Simulation summary

We ran HSE06 on Si-site Os (OsSi) in 4H-silicon carbide (4H polytype, charge -1, spin 1/2, on the hexagonal site of Si, about Cs symmetry, nucleus: Os with 4 C at 2.00 to 2.06 Å, part of the defect and with the most spin) (remark: transition-metal guests' couplings missed their lab check; much of the isotropic part may be the PAW potential's error; the PAW potential made test molecules' isotropic parts too large; the orbital term is left out, and may be large; the isotropic part lacks core polarization; in a test radical the isotropic part was over 25% off the all-electron value) and found that its ¹⁸⁹Os HFC constant a_iso is -72.6 MHz.